Calculated properties

DFT-PBEsol predicts that trigonal Ga₂ZnAg₂ (P3̄m1, no. 164) has a density of states within about 0.2 eV of the Fermi level of 0.205 states/eV per atom, a Drude plasma energy (mean over directions) of 6.401 eV, a Drude plasma energy (in the basal plane) of 6.388 eV, a Drude plasma energy (along c) of 6.424 eV, a resistivity times mean free path, ρλ (mean over directions) of 13.45 10⁻¹⁶ Ω m² and a resistivity times mean free path, ρλ (in the basal plane) of 13.60 10⁻¹⁶ Ω m².

DFT-r2SCAN gives orthorhombic Al₄CuPtTi₂ (Amm2, no. 38) a density of states within about 0.2 eV of the Fermi level of 0.677 states/eV per atom.

MS0 gives Dy2CN2O2 (P-3m1) (on the lattice of La2CN2O2) a density of states within about 0.2 eV of the Fermi level of 1.441 states/eV per atom, a spin polarisation near the Fermi level of -100 % and a largest spin moment on one atom of 4.721 μB.

AM05+SOC gives TiBiS2 (P-6m2) a density of states within about 0.2 eV of the Fermi level of 0.644 states/eV per atom, a largest spin moment on one atom of 0.406 μB and a largest orbital moment on one atom, in size of 0.016 μB.

HISS predicts that epsilon-SnAg₃ (+1.5% uniaxial strain along [010], other dimensions held) has a density of states within about 0.2 eV of the Fermi level of 0.204 states/eV per atom, an energy relative to the unstrained cell of 1.557 meV/atom and a uniaxial stress, positive in tension of 1.753 GPa.

r2SCAN+D3(BJ) predicts that Pt2Cu3 (R-3m) (-2.4% biaxial strain in the (0001) plane) has a density of states within about 0.2 eV of the Fermi level of 0.324 states/eV per atom, an energy relative to the unstrained cell of 20.51 meV/atom and a mean in-plane stress, positive in tension of -11.37 GPa.

DFT-PBEsol predicts that tetragonal In₄AgAu (P4/mmm, no. 123) has a density of states within about 0.2 eV of the Fermi level of 0.353 states/eV per atom.

DFT-PBEsol predicts that tetragonal zirconium trialuminide (P4/mmm, no. 123) has a density of states within about 0.2 eV of the Fermi level of 0.692 states/eV per atom and a mean Fermi velocity of 4.472 10⁵ m/s.